First-principles data

Compound & Symmetry & Case & Method & Remark & Result \\
\hline
TiNi$_2$Sb & Fm$\bar{3}$m & at the lattice parameters of ZrNi$_2$Sb & vdW-DF-C09 & - & electronic DOS in a window of about ±0.2 eV centered on the Fermi energy 0.577 states/eV per atom; Fermi-surface average of v$_F$ 3.815 10⁵ m/s; maximum spin magnetic moment on a single atom 0.000 μB \\
vanadium digermanide & P6$_2$22 & biaxial ε$_∥$ = +3.6%, (11$\bar{2}$0) plane & MACE-MPA-0 (machine-learned potential) & - & volume 15 Å³ per atom \\
ScGaGe & Cmcm & - & MS1 & - & electronic DOS in a window of about ±0.2 eV centered on the Fermi energy 0.374 states/eV per atom \\
C2HgN2S2 & C2/m & - & LDA & - & m$_e$* 0.80 mₑ \\
ordered Ga$_{1.5}$Al$_{0.5}$NAs & Pm & - & PET-OMat-S (machine-learned potential) & - & volume 17 Å³ per atom \\
TaV$_3$Ge$_8$ & Immm & - & r2SCAN & - & electronic DOS in a window of about ±0.4 eV centered on the Fermi energy 0.404 states/eV per atom \\
Rh$_5$Ni$_3$ & I$\bar{4}$m2 & - & PBEsol & - & electronic DOS in a window of about ±0.2 eV centered on the Fermi energy 1.583 states/eV per atom; spin polarisation of the electronic states near the Fermi level -3.57 %; maximum spin magnetic moment on a single atom 0.655 μB \\
sulphuryl chloride & Fdd2 & at a pressure of 4 GPa & HSE06+BSE & - & binding energy of the lowest Q = 0 exciton 2.336 eV; lowest bright exciton energy 5.173 eV; index of refraction n at a wavelength of 589 nm accounting for electron-hole attraction 1.849 \\
C$_8$H$_7$BrO$_2$ & P$\bar{1}$ & at a pressure of 6 GPa & PET-OMat-S+D3(BJ) (machine-learned potential) & - & lowest zone-center optical phonon frequency (negative if imaginary) 15.95 cm⁻¹ \\
TiMo$_8$ & I4/mmm & - & PBEsol+DMFT & - & max. long-lived d moment (PM state) 0.051 μB; maximum instantaneous local moment of a d shell 1.751 μB; mass enhancement m*/m 1.102 \\
NaCu$_2$VSe$_4$ & P$\bar{4}$2m & - & PBE0 & - & theoretical E$_g$ 2.4 eV \\
BaPt$_4$O$_8$ & R$\bar{3}$m & - & SevenNet-l3i5 (machine-learned potential) & without LO-TO splitting & highest phonon wavenumber at q = 0 (without LO–TO splitting) 539 cm⁻¹ \\